First-principles data

When C on N's site next to C on N's site in wurtzite AlN (P63mc) (charge -1, spin 1/2, about Cs symmetry, nucleus: Al with 3 N at 1.90 to 1.91 Å and 1 C at 1.91 Å, 3.63 Å from the atom with the most spin, mean of 2 alike) is calculated with DD-PBE0 on HSE06 geometries (remark: the isotropic part lacks core polarization), the isotropic hyperfine parameter a for ²⁷Al is -16.3 MHz and the ²⁷Al dipolar hyperfine coupling b (A∥ = a_iso + 2b) is 0.66 MHz.